[r2SCAN+rVV10] AlN(0001) surface with three F atoms per four surface Al atoms, surface F atom (bonded to Al, and to Al of the adsorbate; 0.1 Å below the adsorbate-free surface's top heavy atom) beside intact adsorbed AlMe2Cl, 1.00 nm⁻² coverage (remark: the slab has an unscreened polarization field; at best metastable, as a reacted form is lower; a bond of the surface opens): bond length F-Al = 1.77 Å, bond length F-Al (to the adsorbate) = 1.77 Å